Formula, Symmetry, Functional, Energy of mixing from AlInGaBAs4 and AlInGaBSb4 in the Pm structure [meV/atom]
monoclinic Al1 As2 B1 Ga1 In1 Sb2, Pm, HSE06, 26.95